Calculated properties

Compound; Method; Remark; E_form [eV/atom]; measured
fluorite-type SiO2; GGA-PBE; doubtful: it includes the strain energy of another functional's geometry; -1.47; SiO2 (α-tridymite): formation enthalpy = -909.06 kJ/mol (298 K)